CuO in P42/mmc, on the lattice of AgO by DFT (r2SCAN) => mean density of states in a window of roughly ±0.2 eV centred on EF 0.624 states/eV per atom, ⟨vF⟩ 2.720 10⁵ m/s, elastic modulus C11 52.64 GPa, elastic modulus C12 22.92 GPa, elastic modulus C13 -8.73 GPa, elastic modulus C33 141.1 GPa